Q: What does r2SCAN+rVV10 give for cubic gallium(III) arsenide?
A: The highest vibrational frequency at Γ including longitudinal-transverse optical splitting is 290 cm-1 and the LO phonon frequency at Γ is 290 cm-1.
In experiments on GaAs (F-43m), the zone-centre LO phonon is 8.55 THz, or 285 cm⁻¹ (zinc blende, 296 K, inelastic neutron scattering).

Q: What does r2SCAN, harmonic give for caesium hexafluorohafnate (P-3m1)?
A: The highest vibrational frequency at Γ including longitudinal-transverse optical splitting is 581 cm-1.

Q: What does vdW-DF-cx give for Ti2InC MAX phase (remark: the same as without the splitting, since it is a metal in vdW-DF-cx)?
A: The highest vibrational frequency at Γ including longitudinal-transverse optical splitting is 646 cm-1.

Task: estimate the B3LYP result for delafossite copper indium oxide.
Answer: highest vibrational frequency at Γ including longitudinal-transverse optical splitting 699 cm-1